Task: estimate the PBE+D3(BJ) result for neutral F at an interstitial site in CuAu-ordered AgInSe2 in P-4m2 (32-atom cell, from the pure elements) (remark: doubtful: it includes the strain energy of another functional's geometry).
Answer: defect formation enthalpy ΔH_f -1.26 eV

Q: What does PBE give for a neutral Zn vacancy in ZnGeP2 in P-4m2 (32-atom cell, from the pure elements) (remark: doubtful: it includes the strain energy of another functional's geometry)?
A: The defect formation enthalpy ΔH_f is 2.37 eV.

Task: estimate the r²SCAN result for a neutral Si vacancy (site 7 of 7) in SnSi11 in R3 (24-atom cell, Si-rich).
Answer: defect formation enthalpy ΔH_f 3.99 eV

Q: What does PBEsol give for a neutral Ga vacancy in LaGa2 in P6/mmm (24-atom cell, Ga-rich)?
A: The defect formation enthalpy ΔH_f is 2.11 eV.

Q: What does PET-OMat-S (machine-learned potential) give for a neutral S interstitial in ZrSiS in P4/nmm (24-atom cell, from the pure elements)?
A: The defect formation enthalpy ΔH_f is 4.62 eV.

Task: estimate the PBEsol result for a neutral Te vacancy in CdHgSeTe in P3m1 (36-atom cell, from the pure elements).
Answer: defect formation enthalpy ΔH_f 1.50 eV

Q: What does PET-OMat-S (machine-learned potential) give for a neutral In vacancy in CuPt-ordered In0.5Ga0.5As in R3m (28-atom cell, from the pure elements)?
A: The defect formation enthalpy ΔH_f is 2.72 eV.

Q: What does PBE+D3(BJ) give for neutral antisite Zn on the Mg sublattice (site 2 of 3) in ordered Mg0.375Zn0.625O in P3m1 (48-atom cell, from the pure elements) (remark: doubtful: it includes the strain energy of another functional's geometry)?
A: The defect formation enthalpy ΔH_f is 2.31 eV.

Q: What does MACE-MPA-0 (machine-learned potential) give for neutral antisite Ge on the Te sublattice (next to 3 Bi and 3 Ge) in a sheet of ScGeBiTe4 (28-atom cell, from the pure elements)?
A: The defect formation enthalpy ΔH_f is 1.27 eV.

Q: What does PBE+D3(BJ) give for a neutral Te vacancy (site 4 of 6) in ScSb3Te6 in Cm (30-atom cell, from the pure elements)?
A: The defect formation enthalpy ΔH_f is 1.47 eV.

Task: estimate the PBE+D3 result for neutral antisite Sn on the Se sublattice (next to 3 Sn) in SnZnSe2 in R3m (28-atom cell, from the pure elements) (remark: doubtful: it includes the strain energy of another functional's geometry).
Answer: defect formation enthalpy ΔH_f 1.35 eV

Q: What does PBE give for a neutral O vacancy (site 3 of 5) in coesite (SiO2) (24-atom cell, O-rich)?
A: The defect formation enthalpy ΔH_f is 6.05 eV.